At the PW6B95-D3(BJ)//ωB97X-D3(BJ) level, the gas-phase ligand-exchange reaction WO(CH3)Cl3 + Al(CH3)3 → WO(CH3)2Cl2 + Al(CH3)2Cl (remark: not checked against measurements; DFT didn't confirm the whole path) shows a transition-state enthalpy at 298 K (relative to the separated reactants, singlet path, step 2 of 2) of -36.2 kJ/mol. At the PW6B95-D3(BJ)//ωB97X-D3(BJ) level, the gas-phase silylation reaction Ta(N(CH3)2)5 + SiH2Cl2 → Ta(N(CH3)2)4(SiHCl2) + HN(CH3)2 (remark: not checked against measurements) shows a transition-state enthalpy at 298 K (relative to the separated reactants, singlet path, step 2 of 2) of 64.2 kJ/mol. At the ωB97M-V//ωB97X-D3(BJ) level, the gas-phase reaction Ru(C2H5)Cp(CO)2 + Si(O)(OSiH3)2 → Ru(OSi(OSiH3)2(CH2CH3))Cp(CO)2 (second reactant: a molecular model of a silanone, which is an Si=O; surface modeled: silica) (remark: not checked against measurements) shows a transition-state enthalpy at 298 K (relative to the separated reactants, singlet path, step 2 of 2) of -89.6 kJ/mol. At the r²SCAN-D4//ωB97X-D3(BJ) level, the gas-phase silylation Rh(acac)(cod) + SiHCl3 → Rh(SiCl3)(cod) + Hacac (Hacac: acetylacetone (enol), acac: acetylacetonate, cod: 1,5-cyclooctadiene) (remark: not checked against measurements) shows a transition-state enthalpy at 298 K (relative to the separated reactants, singlet path, step 2 of 2) of 53.6 kJ/mol. At the ωB97M-V//ωB97X-D3(BJ) level, the gas-phase ligand exchange MoOF4 + SiCl4 → MoOClF3 + SiCl3F (remark: not checked against measurements; part of the path wasn't followed, so the barrier may be higher) shows a transition-state enthalpy at 298 K (relative to the separated reactants, singlet path) of 69.5 kJ/mol. According to ωB97M-V//ωB97X-D3(BJ), the gas-phase exchange Pt(CH3)2(cod) + AlI3 = Pt(CH3)(cod)I + Al(CH3)I2 (cod: 1,5-cyclooctadiene) (remark: not checked against measurements; the saddle lies below the separated products; part of the path wasn't followed, so the barrier may be higher) has a transition-state enthalpy at 298 K (relative to the separated reactants, singlet path) of -73.1 kJ/mol. According to CCSD(T)//ωB97X-D3(BJ) (ωB97X-V for some structures), the gas-phase ligand-exchange reaction WHCl5 + BH3 → WH2Cl4 + BH2Cl (remark: not checked against measurements; its basis overbinds saddles with such heavy atoms, so the barrier is probably too low) has a transition-state enthalpy at 298 K (relative to the separated reactants, singlet path, step 2 of 2) of -64.6 kJ/mol. At the ωB97M-V//ωB97X-D3(BJ) level, the gas-phase insertion MoH2(EtCp)2 + SiF2 → MoH(SiHF2)(EtCp)2 (remark: this method missed its lab check on activation energies; part of the path wasn't followed, so the barrier may be higher) shows a transition-state enthalpy at 298 K (relative to the separated reactants, singlet path) of 34.7 kJ/mol.